DFT results

| compound | system | method | remark | result |
|---|---|---|---|---|
| fluorinated (-111)-oriented surface of monoclinic-phase HfO2 with fluorine at 18.3 atoms per square nanometre | one impact of a neutral 25 eV Ar atom, incident at 55° from the normal, on a line that passes 1.85 Å from F 1.2 Å above the top and 0.91 Å from F 0.9 Å above the top, slab at 0 K, depths below the host's highest atom, negative above it | r2SCAN molecular dynamics | the total energy wasn't well conserved; one trajectory, not a mean | potential energy change at 1.2 fs 0.00 eV; potential energy change at 7.1 fs 0.01 eV; potential energy change at 13 fs 0.04 eV; potential energy change at 18.9 fs 0.07 eV; potential energy change at 24.8 fs 0.20 eV; potential energy change at 30.8 fs 0.87 eV |
| bare low-quartz SiO2(0001), reconstructed with surface siloxane bridges, plus 0.7 added HF per nm² | recoil ejection of SiF from the surface, kick along the outward normal to the group SiF as a whole, which has 3 Si-O bonds to the surface and whose Si lies 1.52 Å below the highest atom, 1.44 nm² cell at 0 K, one trajectory after a recoil of 23.94 eV | r2SCAN molecular dynamics | - | potential energy change at 58.77 fs 17.73 eV; potential energy change at 71.03 fs 17.59 eV; potential energy change at 84.41 fs 18.72 eV |